Computed values

* Ti₂MgO₄ in No. 9: r2SCAN+U (remark: the magnetic order is undecided) maximum local moment m_max 0.71 μB, magnetic polarization J 0.32 T, magnetic energy difference ΔE = E_other − EFM (lowest-energy other order) 0.0 meV per magnetic atom
* SnY₃ in No. 86: r2SCAN shear modulus 30 GPa, Young modulus 77 GPa
* Cu₃RhCa₂ in No. 166: r2SCAN plasma frequency anisotropy ωp,mid/ωp,max along the principal axes 0.99, total solar absorptance of a smooth, flat surface 37 %, light transmittance τv of a layer of thickness 10 nm under daylight illumination 24 %, quasi-static Q_LSPR (−ε1/ε2) at 633 nm 0.37, reflectivity at 633 nm 64 %, polarization-dependent reflectance difference (633 nm) 8 points
* Rh₄SrSb₂ in No. 136: r2SCAN+rVV10 heat of formation -0.5 eV/atom
* Ni₂Hf₂P₃ in No. 12, (203̄) face, nonmagnetic calculation: r2SCAN E_surf 1.3 J m-2
* sarcopside-type nickel phosphate in No. 14: r2SCAN+U (remark: without scattering by spins) BTE-calculated LTC along the a axis at 300 K using r2SCAN+U 7.25 W m⁻¹ K⁻¹, r2SCAN+U phonon thermal conductivity in the b direction at 300 K from the Boltzmann transport equation 10.24 W m⁻¹ K⁻¹, c-axis lattice thermal conductivity at 300 K from the Boltzmann transport equation with r2SCAN+U 7.85 W m⁻¹ K⁻¹, lattice thermal conductivity along the most conductive direction at 300 K (BTE, r2SCAN+U) 10.24 W m⁻¹ K⁻¹, directionally averaged isotopically pure lattice thermal conductivity κ_lat at 300 K from the Boltzmann transport equation with r²SCAN+U 8.51 W m⁻¹ K⁻¹
* ZnBeO2 in I-42d, temperature: 300, bands: hse06, carriers: electrons, doping: 19: AMSET (r2SCAN's bands fitted to HSE06's, without spin-orbit coupling) AMSET thermopower at n = 10¹⁹ cm⁻³ and T = 300 K -157 μV/K, maximum n-type power factor at 300 K (AMSET) 3.9 μW/(cm K²), n-type PF_max at 300 K (AMSET, best axis) 4.0 μW/(cm K²), thermoelectric power factor (PF) anisotropy ratio, best/worst axis, with electron doping optimised for the best axis (AMSET, T = 300 K) 1.1, maximum figure of merit zT under electron doping at 300 K using an assumed lattice thermal conductivity 0.11
* epsilon-indium sulfide: r2SCAN ρ 4.85 g cm⁻³, energy relative to the most stable decomposition products 21 meV atom⁻¹, atomisation energy per atom 3.48 eV/atom; vs experimental value: In2S3 (I41/amd): cohesive energy 3.45 eV per atom (heats of formation); In2S3 (β, I41/amd): density 4.63 g/cm³ (300 K)
* SnMgK₂Te₄ in No. 121: r2SCAN+rVV10 phonon thermal conductivity κph in the direction where it is highest, from the Boltzmann equation with r2SCAN at 300 K 2.00 W m⁻¹ K⁻¹
* cristobalite-type BPO4 in I-4: GW (G₀W₀@r2SCAN) calculated band gap 11.2 eV
* Cu₂CaAs₂ in No. 139: r2SCAN calculated band gap 0.0 eV
* Sr2AlNbO6 in Fm-3m: r2SCAN0 calculated band gap 5.7 eV